Computed values

formula; theory; remark; thermodynamic threshold energy at 0 K [eV]
gas-phase dissociative electron attachment e⁻ + SeH(OEt) → SeH + OEt⁻; ωB97M-V//ωB97X-D3(BJ); not checked against measurements; 0.52
appearance of H⁺ from gaseous PH(OH) under electron impact (co-products: P(OH) + 2 e⁻); ωB97M-V//ωB97X-D3(BJ); not checked against measurements; 16.60
gas-phase dissociative ionization e⁻ + HfCp2Cl2 → HfCpCl2⁺ + Cp + 2 e⁻; ωB97M-V//ωB97X-D3(BJ); not checked against measurements; 10.73
appearance of I⁺ from gaseous GeClI under electron impact (co-products: GeCl + 2 e⁻); B2GP-PLYP-D3(BJ)//ωB97X-D3(BJ); not checked against measurements; 13.06
Cl⁻ production by DEA to gas-phase PbCl₄ with PbCl₃ as the neutral fragment; PBE0-D3(BJ)//ωB97X-D3(BJ); not checked against measurements; -1.04
electron-induced dipolar dissociation of gaseous NbO(OH) into NbO⁺ and OH⁻; CCSD(T)//ωB97X-D3(BJ); "not checked against measurements; some of this molecule's thresholds have a large triples correction"; 10.07
reaction Rh(CO)₃(g) + e⁻ → Rh(CO)₂⁻(g) + CO(g); B2GP-PLYP-D3(BJ)//ωB97X-D3(BJ); not checked against measurements; -1.07
electron-induced dipolar dissociation (DD) of an isolated Sb(SH) molecule into Sb⁺ and [SH]⁻; CCSD(T)//ωB97X-D3(BJ); "not checked against measurements; an atom's spin-orbit lowering may be too small"; 8.69
gas-phase dissociative electron attachment e⁻ + AlHMeCl → AlMeCl + H⁻; r2SCAN-D4//ωB97X-D3(BJ); not checked against measurements; 2.72
gas-phase ion-pair formation e⁻ + Si(NH2)(NMe2) → Si(NMe2)⁺ + NH2⁻ + e⁻; ωB97M-V//ωB97X-D3(BJ); not checked against measurements; 9.84
gas-phase dissociative ionization e⁻ + MgCl(OtBu) → MgCl + OtBu⁺ (rearranged) + 2 e⁻; ωB97M-V//ωB97X-D3(BJ); not checked against measurements; 9.98
dipolar dissociation (DD) channel e⁻ + NbCl₅(NH₃) → Cl⁻ + [NbCl₄(NH₃)]⁺ + e⁻ (gas phase); ωB97M-V//ωB97X-D3(BJ); not checked against measurements; 6.73